DFT results

| formula | symmetry | system | functional | remark | result |
|---|---|---|---|---|---|
| gallium(III) nitride | - | manganese–zinc defect pair (MnGa–ZnGa), charge state -1, S = 2, approximately Cs symmetry | HSE06 hybrid DFT | - | sum of Ga atomic spin populations 0.10 electrons; sum of Mn atomic spin populations 3.84 electrons; sum of N atomic spin populations 0.06 electrons; sum of Zn atomic spin populations 0.00 electrons |
| β-gallia | C2/m, monoclinic | hafnium–oxygen defect pair (Hf_Ga–O_i), q = 0, S = 1/2, 6-fold coordinated Ga site with a mean O–Ga distance of 2.00 Å, approximate C1 symmetry | r²SCAN on HSE06 geometries | this charge is never the stable one | sum of Ga atomic spin populations -0.02 electrons; sum of Hf atomic spin populations -0.01 electrons; sum of O atomic spin populations 1.03 electrons |
| zinc-blende GaP | F-43m | Pt on Ga's site, charge +1, spin 1, about Cs symmetry | HSE06 hybrid DFT | the ground state is unsure | sum of Ga atomic spin populations 0.26 electrons; sum of P atomic spin populations 1.15 electrons; sum of Pt atomic spin populations 0.60 electrons |